DFT results

Au$_{2}$HgSiS$_{3}$Te (space group #8) by r2SCAN (remark: without LO-TO splitting) → ω$_{max}$(Γ) 508 cm-1